Relaxed structures from a DFT study of these cases:
- H2 adsorbed on β-Si3N4(0001) with 6.0 OH and 6.0 NH per nm², carrying the product of O-H* + Ru(dmpd)2 → O-Ru(dmpd)* + Hdmpd
- the reaction Ru(dmpd)* + H2 → RuH* + Hdmpd on β-Si3N4(0001) with 6.0 OH and 6.0 NH per nm², carrying the product of O-H* + Ru(dmpd)2 → O-Ru(dmpd)* + Hdmpd
- the reaction Ru(dmpd)* + H2 → RuH(dmpd)* + H* (with that H on an atom that held the fragment) on β-Si3N4(0001) with 6.0 OH and 6.0 NH per nm², carrying the product of O-H* + Ru(dmpd)2 → O-Ru(dmpd)* + Hdmpd

They can include metastable forms and reference structures, such as a clean host or a free molecule. Learned potentials proposed many of the starting structures, and made any amorphous part.

A slab (C7H46N60O9RuSi45), relaxed in r2SCAN+rVV10 with the first 60 atoms held:
168
Lattice="13.1581 0 0 -6.5791 11.3953 0 0 0 27.5" pbc="T T F"
H 10.907 0.976 6
H 6.859 1.361 6
H 1.971 1.461 6
H 4.328 4.775 6
H 0.28 5.159 6
H 8.55 5.26 6
H -2.251 8.573 6
H 6.859 8.958 6
H 1.971 9.058 6
H 4.546 1.866 6.36
H -0.657 2.727 6.36
H 9.268 3.005 6.359
H -2.033 5.664 6.36
H 5.922 6.525 6.36
H 2.69 6.803 6.359
H 4.546 9.463 6.36
H -0.657 10.323 6.36
H -3.89 10.602 6.359
N 8.772 0 7.197
Si 10.487 0.212 7.197
Si 7.731 1.378 7.197
Si 1.52 2.207 7.197
N -0.203 2.392 7.197
N 4.609 2.426 7.197
N 8.752 2.779 7.197
N 2.193 3.798 7.197
Si 3.908 4.011 7.197
Si 1.152 5.177 7.197
Si 8.099 6.006 7.197
N -1.97 6.225 7.197
N 6.376 6.19 7.197
N 2.173 6.577 7.197
N -4.386 7.597 7.197
Si -2.672 7.809 7.197
Si 7.731 8.975 7.197
Si 1.52 9.804 7.197
N -0.203 9.989 7.197
N 4.609 10.023 7.197
N -4.406 10.375 7.197
N 4.386 0 8.649
N 10.985 1.02 8.649
N 1.97 1.372 8.649
N 6.782 1.406 8.649
Si 5.059 1.591 8.649
Si -1.152 2.42 8.649
Si 9.251 3.586 8.649
N -2.193 3.798 8.649
N 4.406 4.818 8.649
N 0.203 5.205 8.649
N 8.549 5.171 8.649
Si -1.52 5.39 8.649
Si 5.427 6.218 8.649
Si 2.672 7.384 8.649
N 4.386 7.597 8.649
N -2.173 8.617 8.649
N 1.97 8.969 8.649
N 6.782 9.003 8.649
Si 5.059 9.188 8.649
Si -1.152 10.017 8.649
Si -3.908 11.183 8.649
N 8.773 0.001 10.123
Si 10.495 0.2 10.098
Si 7.74 1.391 10.099
Si 1.509 2.208 10.098
N -0.218 2.395 10.099
N 4.614 2.407 10.101
N 8.769 2.791 10.101
N 2.192 3.797 10.116
Si 3.913 3.997 10.105
Si 1.163 5.188 10.098
Si 8.081 6.01 10.097
N -1.962 6.205 10.105
N 6.36 6.201 10.088
N 2.178 6.593 10.098
N -4.385 7.598 10.132
Si -2.664 7.795 10.103
Si 7.739 8.991 10.102
Si 1.502 9.807 10.098
N -0.224 9.994 10.102
N 4.618 10.012 10.098
N -4.388 10.386 10.098
N 1.95 1.373 11.548
N 4.413 4.798 11.543
Si 5.388 6.217 11.535
N 10.998 0.997 11.553
N 6.804 1.435 11.553
Si 5.077 1.59 11.567
Si -1.152 2.403 11.565
Si 9.254 3.608 11.556
N 0.233 5.229 11.559
N 8.523 5.175 11.554
Si -1.486 5.383 11.565
Si 2.657 7.409 11.559
N 4.367 7.613 11.626
N -2.158 8.58 11.562
N 1.928 8.976 11.554
N 6.803 9.041 11.555
Si 5.082 9.186 11.561
Si -1.166 10 11.567
Si -3.911 11.196 11.564
N -2.184 3.797 11.664
N -2.191 11.393 11.663
N 6.406 6.339 12.876
Si 10.476 0.219 13.017
Si 7.735 1.366 13.018
Si 1.566 2.233 13.011
N -0.146 2.43 12.966
N 4.583 2.439 12.976
N 8.775 2.746 12.981
Si 1.187 5.152 13.02
Si 8.054 6.026 12.995
N -2.012 6.228 12.977
N 2.201 6.539 12.979
Si -2.686 7.807 13.03
Si 7.727 8.939 13.03
Si 1.535 9.82 13.021
N -0.169 10.026 12.977
N 4.568 10.039 12.971
N -4.389 10.308 12.963
N 2.234 3.804 13.148
Si 3.966 4.054 13.067
N 8.776 0.008 13.152
N 8.779 7.574 13.192
H 4.099 1.824 13.629
H 9.568 2.611 13.611
H -0.451 3.146 13.625
H -2.437 5.593 13.649
H 2.998 6.42 13.61
H 4.106 9.415 13.634
H -3.621 10.229 13.63
H -0.477 10.745 13.631
H 5.969 6.794 13.669
H 8.328 4.112 14.018
H 1.871 0.431 14.22
H 11.856 1.412 14.227
H 6.024 1.983 14.219
H 1.908 8.028 14.214
H -1.296 8.995 14.229
O 10.939 1.101 14.314
O 6.759 1.348 14.326
O 2.068 1.378 14.312
O 4.498 4.903 14.296
O 0.198 5.121 14.324
O 8.268 5.058 14.309
H -0.513 5.777 14.251
O -2.205 8.666 14.333
O 2.059 8.984 14.32
H 6.039 9.581 14.265
O 6.771 8.95 14.35
Ru 6.031 4.798 15.659
H 3.512 2.619 16.171
H 4.97 1.619 16.382
H 9.079 3.225 16.486
H 9.529 4.943 16.509
H 3.527 4.965 16.705
H 7.869 6.596 16.65
C 4.352 2.399 16.831
C 8.968 4.168 17.028
H 6.967 2.516 17.122
C 5.141 3.641 17.131
C 4.538 4.933 17.102
C 7.111 5.927 17.056
C 7.528 4.569 17.195
C 6.569 3.519 17.261
H 3.934 1.998 17.76
H 6.45 6.414 17.762
H 4.74 5.677 17.864
H 9.419 4.035 18.016

A slab (H36N60O9RuSi45), relaxed in r2SCAN+rVV10 with the first 60 atoms held:
151
Lattice="13.1581 0 0 -6.5791 11.3953 0 0 0 27.5" pbc="T T F"
H 10.907 0.976 6
H 6.859 1.361 6
H 1.971 1.461 6
H 4.328 4.775 6
H 0.28 5.159 6
H 8.55 5.26 6
H -2.251 8.573 6
H 6.859 8.958 6
H 1.971 9.058 6
H 4.546 1.866 6.36
H -0.657 2.727 6.36
H 9.268 3.005 6.359
H -2.033 5.664 6.36
H 5.922 6.525 6.36
H 2.69 6.803 6.359
H 4.546 9.463 6.36
H -0.657 10.323 6.36
H -3.89 10.602 6.359
N 8.772 0 7.197
Si 10.487 0.212 7.197
Si 7.731 1.378 7.197
Si 1.52 2.207 7.197
N -0.203 2.392 7.197
N 4.609 2.426 7.197
N 8.752 2.779 7.197
N 2.193 3.798 7.197
Si 3.908 4.011 7.197
Si 1.152 5.177 7.197
Si 8.099 6.006 7.197
N -1.97 6.225 7.197
N 6.376 6.19 7.197
N 2.173 6.577 7.197
N -4.386 7.597 7.197
Si -2.672 7.809 7.197
Si 7.731 8.975 7.197
Si 1.52 9.804 7.197
N -0.203 9.989 7.197
N 4.609 10.023 7.197
N -4.406 10.375 7.197
N 4.386 0 8.649
N 10.985 1.02 8.649
N 1.97 1.372 8.649
N 6.782 1.406 8.649
Si 5.059 1.591 8.649
Si -1.152 2.42 8.649
Si 9.251 3.586 8.649
N -2.193 3.798 8.649
N 4.406 4.818 8.649
N 0.203 5.205 8.649
N 8.549 5.171 8.649
Si -1.52 5.39 8.649
Si 5.427 6.218 8.649
Si 2.672 7.384 8.649
N 4.386 7.597 8.649
N -2.173 8.617 8.649
N 1.97 8.969 8.649
N 6.782 9.003 8.649
Si 5.059 9.188 8.649
Si -1.152 10.017 8.649
Si -3.908 11.183 8.649
N 8.771 0.003 10.123
Si 10.494 0.2 10.098
Si 7.74 1.392 10.099
Si 1.511 2.207 10.099
N -0.216 2.393 10.098
N 4.613 2.406 10.1
N 8.772 2.791 10.101
N 2.194 3.797 10.117
Si 3.915 3.998 10.107
Si 1.164 5.187 10.098
Si 8.081 6.009 10.099
N -1.96 6.205 10.106
N 6.359 6.199 10.087
N 2.173 6.595 10.098
N -4.386 7.596 10.134
Si -2.664 7.794 10.103
Si 7.736 8.99 10.104
Si 1.5 9.809 10.098
N -0.226 9.993 10.103
N 4.618 10.014 10.097
N -4.39 10.384 10.096
N 1.953 1.371 11.548
Si 9.269 3.611 11.547
Si 5.379 6.229 11.527
N 10.994 1 11.552
N 6.804 1.449 11.555
Si 5.075 1.579 11.558
Si -1.147 2.4 11.564
N 4.418 4.794 11.554
N 0.239 5.226 11.56
N 8.527 5.172 11.562
Si -1.479 5.384 11.566
Si 2.647 7.417 11.558
N 4.353 7.618 11.609
N -2.161 8.574 11.565
N 1.92 8.984 11.557
N 6.8 9.04 11.554
Si 5.079 9.186 11.561
Si -1.168 9.993 11.57
Si -3.915 11.187 11.564
N -2.174 3.797 11.659
N -2.193 11.387 11.657
N 6.395 6.384 12.85
Si 10.474 0.219 13.016
Si 7.733 1.386 13.023
Si 1.566 2.227 13.014
N -0.142 2.427 12.966
N 4.575 2.415 12.978
N 8.796 2.761 12.988
Si 1.19 5.153 13.022
Si 8.023 6.023 12.995
N -2.007 6.227 12.975
N 2.197 6.542 12.977
Si -2.692 7.8 13.035
Si 7.715 8.925 13.039
Si 1.532 9.833 13.023
N -0.172 10.033 12.978
N 4.56 10.041 12.966
N -4.387 10.288 12.953
Si 3.961 4.032 13.065
N 8.77 0.025 13.152
N 2.238 3.802 13.15
N 8.774 7.554 13.204
H 4.044 1.804 13.601
H 9.606 2.58 13.586
H -0.451 3.134 13.632
H 2.984 6.454 13.623
H 4.127 9.417 13.647
H -3.632 10.227 13.635
H -0.494 10.734 13.644
H -2.378 5.592 13.675
H 5.933 6.542 13.744
H 8.36 4.035 13.898
H 5.926 1.933 14.094
H 1.868 0.433 14.246
H 11.855 1.397 14.248
O 10.932 1.106 14.311
O 2.084 1.377 14.309
O 6.741 1.431 14.315
O 4.513 4.84 14.339
O 8.149 4.952 14.29
O 0.209 5.108 14.329
H -0.472 5.795 14.304
H 1.891 8.054 14.253
O -2.214 8.658 14.338
H -1.302 8.978 14.254
O 2.058 9.008 14.326
H 6.059 9.613 14.3
O 6.782 8.975 14.367
Ru 6.267 4.613 15.217
H 6.273 6.061 15.768

A slab (H36N60O9RuSi45, net moment 2 μB), relaxed in r2SCAN+rVV10 with the first 60 atoms held:
151
Lattice="13.1581 0 0 -6.5791 11.3953 0 0 0 27.5" pbc="T T F"
H 10.907 0.976 6
H 6.859 1.361 6
H 1.971 1.461 6
H 4.328 4.775 6
H 0.28 5.159 6
H 8.55 5.26 6
H -2.251 8.573 6
H 6.859 8.958 6
H 1.971 9.058 6
H 4.546 1.866 6.36
H -0.657 2.727 6.36
H 9.268 3.005 6.359
H -2.033 5.664 6.36
H 5.922 6.525 6.36
H 2.69 6.803 6.359
H 4.546 9.463 6.36
H -0.657 10.323 6.36
H -3.89 10.602 6.359
N 8.772 0 7.197
Si 10.487 0.212 7.197
Si 7.731 1.378 7.197
Si 1.52 2.207 7.197
N -0.203 2.392 7.197
N 4.609 2.426 7.197
N 8.752 2.779 7.197
N 2.193 3.798 7.197
Si 3.908 4.011 7.197
Si 1.152 5.177 7.197
Si 8.099 6.006 7.197
N -1.97 6.225 7.197
N 6.376 6.19 7.197
N 2.173 6.577 7.197
N -4.386 7.597 7.197
Si -2.672 7.809 7.197
Si 7.731 8.975 7.197
Si 1.52 9.804 7.197
N -0.203 9.989 7.197
N 4.609 10.023 7.197
N -4.406 10.375 7.197
N 4.386 0 8.649
N 10.985 1.02 8.649
N 1.97 1.372 8.649
N 6.782 1.406 8.649
Si 5.059 1.591 8.649
Si -1.152 2.42 8.649
Si 9.251 3.586 8.649
N -2.193 3.798 8.649
N 4.406 4.818 8.649
N 0.203 5.205 8.649
N 8.549 5.171 8.649
Si -1.52 5.39 8.649
Si 5.427 6.218 8.649
Si 2.672 7.384 8.649
N 4.386 7.597 8.649
N -2.173 8.617 8.649
N 1.97 8.969 8.649
N 6.782 9.003 8.649
Si 5.059 9.188 8.649
Si -1.152 10.017 8.649
Si -3.908 11.183 8.649
N 8.771 0 10.12
Si 10.492 0.198 10.096
Si 7.738 1.389 10.099
Si 1.508 2.21 10.097
N -0.219 2.395 10.098
N 4.616 2.41 10.103
N 8.769 2.789 10.099
N 2.193 3.799 10.111
Si 3.913 3.999 10.106
Si 1.163 5.189 10.097
Si 8.081 6.008 10.096
N -1.968 6.207 10.101
N 6.358 6.193 10.094
N 2.183 6.592 10.1
N 8.772 7.595 10.129
Si -2.665 7.797 10.101
Si 7.74 8.99 10.101
Si 1.503 9.805 10.099
N -0.222 9.996 10.101
N 4.617 10.009 10.099
N -4.386 10.384 10.099
N 10.993 0.996 11.547
N 1.944 1.37 11.544
N 0.222 5.232 11.548
Si 5.392 6.207 11.545
N 6.806 1.444 11.558
Si 5.08 1.602 11.575
Si -1.157 2.399 11.562
Si 9.261 3.601 11.55
N 4.409 4.795 11.557
N 8.526 5.169 11.553
Si -1.493 5.386 11.561
Si 2.659 7.403 11.567
N 4.377 7.605 11.644
N -2.161 8.591 11.555
N 1.936 8.974 11.551
N 6.804 9.031 11.554
Si 5.081 9.184 11.563
Si -1.163 10.007 11.567
Si -3.908 11.201 11.562
N 4.392 0.008 11.667
N -2.183 3.797 11.658
N 6.419 6.302 12.912
Si 10.476 0.215 13.013
Si 7.738 1.366 13.022
Si 1.54 2.216 13.008
N -0.168 2.405 12.971
N 4.588 2.462 12.988
N 8.794 2.741 12.984
Si 1.16 5.155 13.013
Si 8.104 6.036 12.994
N -2.018 6.24 12.963
N 2.184 6.533 12.978
Si -2.68 7.82 13.026
Si 7.732 8.959 13.027
Si 1.539 9.819 13.018
N -0.164 10.023 12.973
N 4.571 10.038 12.969
N -4.387 10.321 12.963
N 8.777 0.008 13.136
N 2.183 3.791 13.102
Si 3.891 4.047 13.063
N -4.376 7.592 13.179
H 9.603 2.561 13.584
H -0.467 3.123 13.631
H 2.966 6.41 13.63
H 6.071 6.953 13.615
H 4.116 9.418 13.64
H -3.628 10.251 13.64
H -0.472 10.733 13.638
H 4.121 1.842 13.651
H -2.382 5.616 13.677
H 8.536 4.102 13.963
H 11.843 1.402 14.246
H 1.912 8.041 14.249
H 1.864 0.45 14.274
O 10.923 1.097 14.312
O 6.773 1.323 14.335
O 2.072 1.395 14.315
H 6.028 1.943 14.282
O 8.408 5.037 14.296
O 0.184 5.099 14.323
H -0.476 5.803 14.337
O -2.209 8.675 14.331
O 6.766 8.941 14.335
H -1.296 8.994 14.252
O 2.071 8.997 14.32
H 6.04 9.579 14.276
O 4.301 4.896 14.352
Ru 6.23 4.785 14.821
H 6.293 6.08 15.689

A slab (H36N60O9RuSi45, net moment 2 μB), relaxed in r2SCAN+rVV10 with the first 60 atoms held:
151
Lattice="13.1581 0 0 -6.5791 11.3953 0 0 0 27.5" pbc="T T F"
H 10.907 0.976 6
H 6.859 1.361 6
H 1.971 1.461 6
H 4.328 4.775 6
H 0.28 5.159 6
H 8.55 5.26 6
H -2.251 8.573 6
H 6.859 8.958 6
H 1.971 9.058 6
H 4.546 1.866 6.36
H -0.657 2.727 6.36
H 9.268 3.005 6.359
H -2.033 5.664 6.36
H 5.922 6.525 6.36
H 2.69 6.803 6.359
H 4.546 9.463 6.36
H -0.657 10.323 6.36
H -3.89 10.602 6.359
N 8.772 0 7.197
Si 10.487 0.212 7.197
Si 7.731 1.378 7.197
Si 1.52 2.207 7.197
N -0.203 2.392 7.197
N 4.609 2.426 7.197
N 8.752 2.779 7.197
N 2.193 3.798 7.197
Si 3.908 4.011 7.197
Si 1.152 5.177 7.197
Si 8.099 6.006 7.197
N -1.97 6.225 7.197
N 6.376 6.19 7.197
N 2.173 6.577 7.197
N -4.386 7.597 7.197
Si -2.672 7.809 7.197
Si 7.731 8.975 7.197
Si 1.52 9.804 7.197
N -0.203 9.989 7.197
N 4.609 10.023 7.197
N -4.406 10.375 7.197
N 4.386 0 8.649
N 10.985 1.02 8.649
N 1.97 1.372 8.649
N 6.782 1.406 8.649
Si 5.059 1.591 8.649
Si -1.152 2.42 8.649
Si 9.251 3.586 8.649
N -2.193 3.798 8.649
N 4.406 4.818 8.649
N 0.203 5.205 8.649
N 8.549 5.171 8.649
Si -1.52 5.39 8.649
Si 5.427 6.218 8.649
Si 2.672 7.384 8.649
N 4.386 7.597 8.649
N -2.173 8.617 8.649
N 1.97 8.969 8.649
N 6.782 9.003 8.649
Si 5.059 9.188 8.649
Si -1.152 10.017 8.649
Si -3.908 11.183 8.649
Si 10.491 0.199 10.095
Si 7.736 1.385 10.104
Si 1.507 2.209 10.099
N -0.219 2.398 10.096
N 4.619 2.412 10.101
N 8.767 2.788 10.099
N 2.192 3.798 10.111
Si 3.912 3.998 10.105
Si 1.163 5.189 10.098
Si 8.079 6.009 10.091
N -1.971 6.207 10.099
N 6.355 6.195 10.102
N 2.183 6.594 10.101
N 8.77 7.596 10.129
Si -2.665 7.797 10.1
Si 7.74 8.992 10.099
Si 1.503 9.805 10.098
N -0.221 9.992 10.1
N 4.618 10.009 10.099
N -4.388 10.385 10.101
N 2.193 11.393 10.113
N 10.993 0.998 11.544
N 1.935 1.369 11.546
Si 9.264 3.597 11.549
N 0.219 5.238 11.547
N 8.525 5.167 11.545
N 6.81 1.434 11.563
Si 5.083 1.6 11.574
Si -1.154 2.4 11.56
N 4.392 4.805 11.555
Si -1.495 5.386 11.558
Si 5.383 6.203 11.552
Si 2.656 7.407 11.569
N -2.161 8.589 11.555
N 1.934 8.977 11.552
N 6.803 9.024 11.555
Si 5.079 9.188 11.563
Si -1.164 10.008 11.565
Si -3.905 11.208 11.563
N 4.393 0.003 11.653
N -2.182 3.798 11.653
N 4.377 7.607 11.654
N 4.549 2.463 12.935
Si 10.471 0.221 13.009
Si 7.729 1.387 13.041
Si 1.545 2.214 13.018
N -0.168 2.408 12.967
N 8.803 2.754 12.995
Si 1.151 5.161 13.016
Si 8.112 6.037 12.973
N -2.031 6.238 12.957
N 6.402 6.291 12.956
N 2.177 6.54 12.981
Si -2.681 7.82 13.022
Si 7.737 8.969 13.021
Si 1.537 9.832 13.016
N -0.169 10.03 12.976
N 4.572 10.043 12.971
N -4.387 10.327 12.964
N 8.773 0.017 13.12
N 2.168 3.8 13.106
Si 3.877 4.025 13.05
N -4.382 7.593 13.172
H 6.114 7.072 13.549
H 9.621 2.556 13.577
H -0.47 3.121 13.63
H 2.956 6.419 13.634
H 4.102 9.425 13.633
H -0.488 10.732 13.644
H -2.364 5.613 13.685
H -3.638 10.276 13.653
H 4.436 1.891 13.764
H 8.521 4.085 13.949
H 11.843 1.407 14.235
H 1.906 8.053 14.244
H 1.816 0.463 14.316
O 10.923 1.102 14.307
O 2.033 1.404 14.342
O 8.371 5.03 14.281
O 0.176 5.113 14.328
O -2.215 8.666 14.334
O 6.758 8.923 14.325
H -1.304 8.994 14.257
O 2.073 9.008 14.317
H 6.029 9.561 14.264
O 6.783 1.351 14.356
O 4.297 4.86 14.358
H -0.466 5.832 14.361
H 6.543 2.227 14.746
Ru 6.219 4.763 14.654
H 6.308 3.622 15.804
